Computed values

Formula	Case	Functional	Remark	Result
Cl on O's site in amorphous Ga2O3	charge +1, as a chloride ion, with Cl bonded to Ga at 2.35 Å, Ga at 2.47 Å	DFT (r2SCAN)	a learned potential made the glass	highest defect-mode frequency in the harmonic, fixed-host approximation 264 cm⁻¹; QTAIM charge of that Cl atom -0.66 e
fluorine incorporated in place of oxygen in an amorphous Ga-Zn-O network (Ga-to-Zn ratio of 5 to 1)	fluorine incorporated as fluoride, binding three gallium atoms at 1.88, 1.97 and 2.29 Å, defect charge +1	DFT (r2SCAN)	a learned potential made the glass; it settled at another place or with other bonds	highest defect-mode frequency in the harmonic, fixed-host approximation 526 cm⁻¹; QTAIM charge of that F atom -0.81 e
fluorine interstitial defect in a-Ga-Zn-O, Ga/Zn = 1/5	charge state -1, fluoride ion, bond lengths F–Ga 2.00 Å, F–Zn 2.04 and 2.30 Å	DFT (r2SCAN)	a learned potential made the glass	highest defect-mode frequency in the harmonic, fixed-host approximation 370 cm⁻¹; QTAIM charge of that F atom -0.80 e
interstitial Cl in amorphous In-Ga oxide (In:Ga = 2:1)	charge -1, as a chloride ion, with Cl bonded to In at 2.49 Å, In at 2.86 Å	DFT (r2SCAN)	a learned potential made the glass	highest defect-mode frequency in the harmonic, fixed-host approximation 254 cm⁻¹; QTAIM charge of that Cl atom -0.67 e